Au1 Ni2 Pt3 in P4/mmm, at p = 7.5 GPa; AM05; net magnetic moment μ 0.35 μB/atom